First-principles data

1. Ti4B2N3 (01-13) in P-3m1: DFT (r2SCAN) E_surf 1.79 J m-2
2. AlGe2Si2As (0 1 0) in Imm2: DFT (r2SCAN) E_surf 0.85 J m-2